Simulation summary

1. aminated monoclinic HfO2(001), with 3.8 bridging NH2 and 3.8 bridging OH per nm², reaction HfCl4 → HfCl3* + Cl*, 1.06 nm² cell, gas at 10 Pa: transition-state theory on optB88-vdW//r²SCAN+rVV10 (remark: r2SCAN+rVV10 missed its lab check on sticking probabilities; a lower path may exist; the slab has a lower form; with estimated vibrations) log10 of the first-order rate constant for reaction of the adsorbed species, in s⁻¹, at 250 °C -2.6
2. SiOCH, modeled as methylated amorphous SiO2 with 2.8 Si-CH3 and 1.4 OH per nm², reaction O-[C3H9Si]* + Ni(dmap)2 → O-Ni(dmap)* + [C3H9Si]dmap (Ni(dmap)2 = bis(1-dimethylamino-2-propoxo)nickel) at a full inhibitor layer of (dimethylamino)trimethylsilane (bound by SiMe3(NMe2) + H* → SiC3H9* + C2H7N; 0.7 per nm²), in-plane cell area 1.45 nm², pressure of the gas 10 Pa: transition-state theory on ωB97M-V//r²SCAN+rVV10 (remark: not checked against measurements; an unconfirmed saddle; one patch of a glass that a learned potential made; the slab may have a lower form; with estimated vibrations) log10 of the first-order rate constant for reaction of the adsorbed species, in s⁻¹, at 250 °C -5.6